Simulation summary

Crystal  Space group  Theory  Compression modulus [GPa]  observed
La6PdGa2  P-62m  r2SCAN  49  -
NdCu4Ag  F-43m  r2SCAN  112  -
Mg4Rh2Ag3  P-3m1  r2SCAN  97  -
CaY6Te8  Fm-3m  r2SCAN+rVV10  58  -
Cs4U(SCN)8  P4/n  r2SCAN+rVV10  10  -
CaCu2Al2  I4/mmm  r2SCAN  78  -
CdAlSbTe  R3m  r2SCAN+rVV10  49  -
Ti11O18  P1  r2SCAN+U  172  -
ThSe2I2  C2/m  r2SCAN+rVV10  14  -
Sc8AsSe3S4  R-3m  r2SCAN  96  -
C4H16I4N2O2Pb  P2_1/c  r2SCAN+rVV10  18  -
ZnH4C4O4  C2/c  r2SCAN  15  -
PrNiZn  P-62m  r2SCAN  81  -
Ag3Zn5  Cmmm  r2SCAN  104  -
La3Al2I2  C2/m  r2SCAN+rVV10  41  -
C26H16N6  P-1  r2SCAN+rVV10  12  -
Mg5Zn2In  I4/mcm  r2SCAN  47  -
Ta2VC3  C2/m  r2SCAN  296  -
Rb4KHg3F12  Im-3m  r2SCAN  45  -
Sc3As2  Pnma  r2SCAN  91  -
Ti2MnAu  P4/mmm  r2SCAN  117  -
lepidocrocite (FeO(OH))  Cmc2_1  r2SCAN+U+rVV10  101  FeO(OH) (phase not stated): bulk modulus 111 GPa
Sc5AgIn4  P4/mmm  r2SCAN  74  -
Y3AgGeS7  P63  r2SCAN  67  -
MnFeSn  Cmcm  r2SCAN  100  -
Zr3NiAl3Ge2  P-62m  r2SCAN  132  -
ErAu3  Pmmn  r2SCAN  120  -
EuPdIn  Pnma  r2SCAN  67  -
CuMoO4  P-1  r2SCAN  80  CuMoO4 (γ, P-1): bulk modulus 68 GPa (third-order Birch-Murnaghan fit, B' = 3.1, high-pressure powder XRD)
Zr3MnIr2  P4/mmm  r2SCAN  145  -
Na3LiZr2Se6  C2/m  r2SCAN  41  -
Ag3F5  C2/m  r2SCAN  65  -